The etch step (*O)2SiF2 + HCl(g) → (*O)SiClF2 + *OH (HCl breaking the Si-O back bond; once the site has reacted with 1 HF) on α-quartz SiO2(10-10) with 7.6 vicinal silanols per 100 Å² (1.31 nm² supercell) was studied in HSE06-D3(BJ)//r2SCAN+rVV10 with a ωB97M-V cluster correction (remark: not checked against measurements), where its adsorption energy E_ads before reaction (negative = exothermic) equals -0.36 eV and its reaction energy from separated reactants to product equals 0.37 eV.